Computed values

DFT (PBE) run on Cd4Hg4Te7Se in P3m1 (remark: doubtful: it includes the strain energy of another functional's geometry) finished: ΔE_mix vs. P3m1 CdHgTe₂ and P3m1 CdHgSe₂ = 1.696 meV atom⁻¹